Calculated properties

Q: What does LDA give for orthorhombic antipolar ZrO₂ (space group No. 61, Pbca) containing titanium on 12.5% of its cation sites (lattice-matched to the polar phase's (001) plane under -2% biaxial strain, own minimum-energy orientation, cation disorder from a single Zr₂₈Ti₄O₆₄ SQS) (remark: not checked against measurements)?
A: The shortest edge of the pseudocubic cell is 4.872 Å, the middle edge of the pseudocubic cell is 5.082 Å and the longest edge of the pseudocubic cell is 5.177 Å.

Q: What does r²SCAN+rVV10 give for antipolar orthorhombic Pbca ZrO₂ with 3.12% uncompensated O vacancies on the O sites (clamping: polar-phase (111) plane at 0% biaxial strain, orientation: lowest in energy for this phase, cell: Zr₃₂O₆₂) (remark: not checked against measurements)?
A: The shortest edge of the pseudocubic cell is 5.044 Å, the middle edge of the pseudocubic cell is 5.065 Å and the longest edge of the pseudocubic cell is 5.265 Å.

Task: estimate the r²SCAN+rVV10 result for tetragonal (P42/nmc) Hf₀.₅Zr₀.₅O₂:Al,H with Al at a cation-site fraction of 3.12% and H at an anion-site fraction of 1.56% (fully relaxed Zr₁₆Hf₁₅AlO₆₃H supercell, one special quasi-random structure) (remark: not checked against measurements).
Answer: shortest edge of the pseudocubic cell 5.054 Å, middle edge of the pseudocubic cell 5.054 Å and longest edge of the pseudocubic cell 5.184 Å

Q: What does PBEsol give for vacancy-compensated Sc-doped Pca2₁ Hf₀.₅Zr₀.₅O₂, Sc on 12.5% of cation sites and vacancies on 3.12% of O sites (lattice-matched to the polar phase's (001) plane under 0% biaxial strain, own minimum-energy orientation, cation disorder from a single Hf₁₄Zr₁₄Sc₄O₆₂ SQS) (remark: not checked against measurements)?
A: The shortest edge of the pseudocubic cell is 5.038 Å, the middle edge of the pseudocubic cell is 5.076 Å and the longest edge of the pseudocubic cell is 5.209 Å.

Task: estimate the PBEsol result for antipolar orthorhombic Pbca ZrO₂ with 1.56% uncompensated O vacancies on the O sites (clamping: polar-phase (001) plane at +2% biaxial strain, orientation: lowest in energy for this phase, cell: Zr₃₂O₆₃) (remark: not checked against measurements).
Answer: shortest edge of the pseudocubic cell 4.936 Å, middle edge of the pseudocubic cell 5.152 Å and longest edge of the pseudocubic cell 5.360 Å

Q: What does r²SCAN+rVV10 give for polar orthorhombic (Pca21) HfO₂ with Al on 6.25% of the cation sites and Ta on 6.25% of the cation sites (lattice-matched to the polar phase's (001) plane under -2% biaxial strain, own minimum-energy orientation, cation disorder from a single Hf₂₈Al₂Ta₂O₆₄ SQS) (remark: not checked against measurements)?
A: The shortest edge of the pseudocubic cell is 4.880 Å, the middle edge of the pseudocubic cell is 5.129 Å and the longest edge of the pseudocubic cell is 5.245 Å.

Task: estimate the r²SCAN result for (Sc, Mo):HfO₂, antipolar orthorhombic Pbca, Sc/(all cations) = 12.5%, Mo/(all cations) = 6.25% (fully relaxed Hf₂₆Sc₄Mo₂O₆₄ supercell, one special quasi-random structure) (remark: not checked against measurements).
Answer: shortest edge of the pseudocubic cell 4.995 Å, middle edge of the pseudocubic cell 5.052 Å and longest edge of the pseudocubic cell 5.219 Å